{"formula": "the gas-phase reaction MgCl(SMe) → MgCl + SMe", "xc": "a collision-limit estimate on CCSD(T)//PBE0-D3(BJ)", "remark": "not checked against measurements", "log10(k∞,max/s⁻¹) at 200 °C": -16.7, "log10(k∞,max/s⁻¹) at 300 °C": -10.8, "log10(k∞,max/s⁻¹) at 400 °C": -6.6}
{"formula": "gas-phase reaction Ir(acac)(CO)2 → Ir(acac)(CO) + CO", "case": "acac: acetylacetonato", "xc": "a collision-limit estimate on r2SCAN-D4//PBE0-D3(BJ)", "remark": "not checked against measurements", "log10(k∞,max/s⁻¹) at 200 °C": -15.8, "log10(k∞,max/s⁻¹) at 300 °C": -9.9, "log10(k∞,max/s⁻¹) at 400 °C": -5.7}
{"formula": "gas-phase reaction ScBr → Sc + Br", "xc": "a collision-limit estimate on CCSD(T)//PBE0-D3(BJ)", "remark": "not checked against measurements; a ground state's spin is unsure; the program warned about an electronic state", "log10(k∞,max/s⁻¹) at 200 °C": -25.8, "log10(k∞,max/s⁻¹) at 300 °C": -18.7, "log10(k∞,max/s⁻¹) at 400 °C": -13.6}
{"formula": "the gas-phase reaction Ir(iPr-amd)(CO)2 → Ir(CO)2 + iPr-amd", "case": "iPr-amd: N,N'-diisopropylacetamidinato", "xc": "a collision-limit estimate on ωB97M-V//PBE0-D3(BJ)", "remark": "not checked against measurements; unsure, as CCSD(T) disagrees; spin-orbit coupling is treated only roughly", "log10(k∞,max/s⁻¹) at 200 °C": -26.1, "log10(k∞,max/s⁻¹) at 300 °C": -18.1, "log10(k∞,max/s⁻¹) at 400 °C": -12.5}
{"formula": "gas-phase reaction ZrF(NMe2)3 → Zr(NMe2)3 + F", "xc": "a collision-limit estimate on ωB97M(2)//PBE0-D3(BJ)", "remark": "not checked against measurements", "log10(k∞,max/s⁻¹) at 200 °C": -55.7, "log10(k∞,max/s⁻¹) at 300 °C": -43.0, "log10(k∞,max/s⁻¹) at 400 °C": -34.1}
{"formula": "gas-phase reaction SeH2 → SeH + H", "xc": "a collision-limit estimate on r2SCAN-D4//PBE0-D3(BJ)", "remark": "not checked against measurements", "log10(k∞,max/s⁻¹) at 200 °C": -19.8, "log10(k∞,max/s⁻¹) at 300 °C": -13.6, "log10(k∞,max/s⁻¹) at 400 °C": -9.2}
{"formula": "gas-phase reaction Zr(iPr)(NMe2)3 → Zr(NMe2)3 + iPr", "xc": "a collision-limit estimate on PBE0-D3(BJ)", "remark": "not checked against measurements", "log10(k∞,max/s⁻¹) at 200 °C": -8.2, "log10(k∞,max/s⁻¹) at 300 °C": -3.4, "log10(k∞,max/s⁻¹) at 400 °C": 0.0}
{"formula": "gas-phase reaction LaCp3(PH3) → LaCp3 + PH3", "xc": "a collision-limit estimate on PBE0-D3(BJ)", "remark": "not checked against measurements", "log10(k∞,max/s⁻¹) at 200 °C": 11.6, "log10(k∞,max/s⁻¹) at 300 °C": 12.5}
{"formula": "gas-phase reaction Al(CF3)3 → Al(CF3)2 + CF3", "xc": "a collision-limit estimate on PBE0-D3(BJ)", "remark": "not checked against measurements", "log10(k∞,max/s⁻¹) at 200 °C": -12.3, "log10(k∞,max/s⁻¹) at 300 °C": -6.7, "log10(k∞,max/s⁻¹) at 400 °C": -2.8}
{"formula": "gas-phase reaction [GaMe2(SMe)]2 → 2 GaMe2(SMe)", "xc": "a collision-limit estimate on ωB97M(2)//PBE0-D3(BJ)", "remark": "not checked against measurements", "log10(k∞,max/s⁻¹) at 200 °C": 4.6, "log10(k∞,max/s⁻¹) at 300 °C": 7.2, "log10(k∞,max/s⁻¹) at 400 °C": 9.0}
{"formula": "gas-phase reaction InBr3(PMe3) → InBr3 + PMe3", "xc": "a collision-limit estimate on ωB97M(2)//PBE0-D3(BJ)", "remark": "not checked against measurements", "log10(k∞,max/s⁻¹) at 200 °C": 2.8, "log10(k∞,max/s⁻¹) at 300 °C": 5.5, "log10(k∞,max/s⁻¹) at 400 °C": 7.4}
{"formula": "gas-phase reaction GaH2(iBu) → GaH2 + iBu", "xc": "a collision-limit estimate on PBE0-D3(BJ)", "remark": "not checked against measurements", "log10(k∞,max/s⁻¹) at 200 °C": -13.0, "log10(k∞,max/s⁻¹) at 300 °C": -7.5, "log10(k∞,max/s⁻¹) at 400 °C": -3.5}
{"formula": "gas-phase reaction AlH2F → AlHF + H", "xc": "a collision-limit estimate on r2SCAN-D4//PBE0-D3(BJ)", "remark": "not checked against measurements", "log10(k∞,max/s⁻¹) at 200 °C": -20.2, "log10(k∞,max/s⁻¹) at 300 °C": -13.8, "log10(k∞,max/s⁻¹) at 400 °C": -9.2}
{"formula": "gas-phase reaction SiHF3 → SiF3 + H", "xc": "a collision-limit estimate on CCSD(T)//PBE0-D3(BJ)", "remark": "not checked against measurements", "log10(k∞,max/s⁻¹) at 200 °C": -29.8, "log10(k∞,max/s⁻¹) at 300 °C": -21.6, "log10(k∞,max/s⁻¹) at 400 °C": -15.9}
{"formula": "the gas-phase reaction AlCl2Br → AlClBr + Cl", "xc": "a collision-limit estimate on ωB97M(2)//PBE0-D3(BJ)", "remark": "not checked against measurements", "log10(k∞,max/s⁻¹) at 200 °C": -35.5, "log10(k∞,max/s⁻¹) at 300 °C": -26.3, "log10(k∞,max/s⁻¹) at 400 °C": -19.9}
{"formula": "the gas-phase reaction Ru(EtCp)2 → Ru(EtCp) + EtCp", "xc": "a collision-limit estimate on CCSD(T)//PBE0-D3(BJ)", "remark": "not checked against measurements", "log10(k∞,max/s⁻¹) at 200 °C": -45.1, "log10(k∞,max/s⁻¹) at 300 °C": -33.3, "log10(k∞,max/s⁻¹) at 400 °C": -25.1}
{"formula": "gas-phase reaction NbF2 → NbF + F", "xc": "a collision-limit estimate on ωB97M(2)//PBE0-D3(BJ)", "remark": "not checked against measurements", "log10(k∞,max/s⁻¹) at 200 °C": -55.6, "log10(k∞,max/s⁻¹) at 300 °C": -43.0, "log10(k∞,max/s⁻¹) at 400 °C": -34.2}
{"formula": "gas-phase reaction HfCp2I2 → HfCp2I + I", "xc": "a collision-limit estimate on CCSD(T)//PBE0-D3(BJ)", "remark": "not checked against measurements", "log10(k∞,max/s⁻¹) at 200 °C": -17.4, "log10(k∞,max/s⁻¹) at 300 °C": -11.4, "log10(k∞,max/s⁻¹) at 400 °C": -7.2}
{"formula": "gas-phase reaction BeF2 → BeF + F", "xc": "a collision-limit estimate on CCSD(T)//PBE0-D3(BJ)", "remark": "not checked against measurements", "log10(k∞,max/s⁻¹) at 200 °C": -60.1, "log10(k∞,max/s⁻¹) at 300 °C": -46.6, "log10(k∞,max/s⁻¹) at 400 °C": -37.2}
{"formula": "the gas-phase reaction SiI(OMe)3 → Si(OMe)3 + I", "xc": "a collision-limit estimate on r2SCAN-D4//PBE0-D3(BJ)", "remark": "not checked against measurements", "log10(k∞,max/s⁻¹) at 200 °C": -19.4, "log10(k∞,max/s⁻¹) at 300 °C": -13.1, "log10(k∞,max/s⁻¹) at 400 °C": -8.6}
{"formula": "gas-phase reaction YCl3(NH2Me) → YCl3 + MeNH2", "xc": "a collision-limit estimate on PBE0-D3(BJ)", "remark": "not checked against measurements", "log10(k∞,max/s⁻¹) at 200 °C": 0.7, "log10(k∞,max/s⁻¹) at 300 °C": 3.7, "log10(k∞,max/s⁻¹) at 400 °C": 5.8}
{"formula": "gas-phase reaction AlCl2(OSiH3) → AlCl2 + OSiH3", "xc": "a collision-limit estimate on CCSD(T)//PBE0-D3(BJ)", "remark": "not checked against measurements", "log10(k∞,max/s⁻¹) at 200 °C": -43.8, "log10(k∞,max/s⁻¹) at 300 °C": -33.0, "log10(k∞,max/s⁻¹) at 400 °C": -25.3}
{"formula": "gas-phase reaction AlMe2(OEt) → AlMe(OEt) + Me", "xc": "a collision-limit estimate on ωB97M(2)//PBE0-D3(BJ)", "remark": "not checked against measurements", "log10(k∞,max/s⁻¹) at 200 °C": -20.7, "log10(k∞,max/s⁻¹) at 300 °C": -13.9, "log10(k∞,max/s⁻¹) at 400 °C": -9.2}
{"formula": "gas-phase reaction SnF4(NH2Me) → SnF4 + MeNH2", "xc": "a collision-limit estimate on PBE0-D3(BJ)", "remark": "not checked against measurements", "log10(k∞,max/s⁻¹) at 200 °C": 3.6, "log10(k∞,max/s⁻¹) at 300 °C": 6.1, "log10(k∞,max/s⁻¹) at 400 °C": 7.8}
{"formula": "gas-phase reaction In(acac)3 → In(acac)2 + acac", "case": "acac: acetylacetonato", "xc": "a collision-limit estimate on r2SCAN-D4//PBE0-D3(BJ)", "remark": "not checked against measurements", "log10(k∞,max/s⁻¹) at 200 °C": -18.2, "log10(k∞,max/s⁻¹) at 300 °C": -11.2, "log10(k∞,max/s⁻¹) at 400 °C": -6.3}
{"formula": "gas-phase reaction [AlCl2(SH)]2 → 2 AlCl2(SH)", "xc": "a collision-limit estimate on PBE0-D3(BJ)", "remark": "not checked against measurements", "log10(k∞,max/s⁻¹) at 200 °C": 0.3, "log10(k∞,max/s⁻¹) at 300 °C": 3.8, "log10(k∞,max/s⁻¹) at 400 °C": 6.3}
{"formula": "gas-phase reaction GaMe2(SiH3) → GaMe2 + SiH3", "xc": "a collision-limit estimate on ωB97M(2)//PBE0-D3(BJ)", "remark": "not checked against measurements", "log10(k∞,max/s⁻¹) at 200 °C": -14.5, "log10(k∞,max/s⁻¹) at 300 °C": -8.9, "log10(k∞,max/s⁻¹) at 400 °C": -5.0}
{"formula": "gas-phase reaction AlCl2(O2CH) → AlCl2 + O2CH", "xc": "a collision-limit estimate on r2SCAN-D4//PBE0-D3(BJ)", "remark": "not checked against measurements", "log10(k∞,max/s⁻¹) at 200 °C": -37.8, "log10(k∞,max/s⁻¹) at 300 °C": -27.8, "log10(k∞,max/s⁻¹) at 400 °C": -20.8}
{"formula": "gas-phase reaction SiH2(NEt2)2 → SiH2(NEt2) + NEt2", "xc": "a collision-limit estimate on ωB97M(2)//PBE0-D3(BJ)", "remark": "not checked against measurements", "log10(k∞,max/s⁻¹) at 200 °C": -22.5, "log10(k∞,max/s⁻¹) at 300 °C": -14.9, "log10(k∞,max/s⁻¹) at 400 °C": -9.6}
{"formula": "the gas-phase reaction ReCp(CO)2(CNMe) → ReCp(CO)2 + CNMe", "case": "CNMe: methyl isocyanide", "xc": "a collision-limit estimate on ωB97M(2)//PBE0-D3(BJ)", "remark": "not checked against measurements", "log10(k∞,max/s⁻¹) at 200 °C": -14.6, "log10(k∞,max/s⁻¹) at 300 °C": -8.9, "log10(k∞,max/s⁻¹) at 400 °C": -5.0}
{"formula": "gas-phase reaction GaH2(OH) → GaH(OH) + H", "xc": "a collision-limit estimate on PBE0-D3(BJ)", "remark": "not checked against measurements", "log10(k∞,max/s⁻¹) at 200 °C": -18.3, "log10(k∞,max/s⁻¹) at 300 °C": -12.2, "log10(k∞,max/s⁻¹) at 400 °C": -7.9}
{"formula": "gas-phase reaction HfCl3(NEtMe) → HfCl2(NEtMe) + Cl", "xc": "a collision-limit estimate on CCSD(T)//PBE0-D3(BJ)", "remark": "not checked against measurements", "log10(k∞,max/s⁻¹) at 200 °C": -39.7, "log10(k∞,max/s⁻¹) at 300 °C": -29.8, "log10(k∞,max/s⁻¹) at 400 °C": -22.9}